Simulation summary

ZnSiS3 in Cc | SevenNet-l3i5 (machine-learned potential) | volume 21.8 Å³/atom
MoWS2Se2 in Pm | r2SCAN+rVV10 (remark: doubtful: it includes the strain energy of another functional's geometry) | formation energy -0.85 eV/atom
Ti3HfSi8 in C222, -1.2% equibiaxial strain in (001) | DFT (PBE) | volume 14.4 Å³/atom
In5P4Sb in I-4m2, uniaxial [100] strain of -1% | GFN1-xTB (tight binding) | volume 27.9 Å³/atom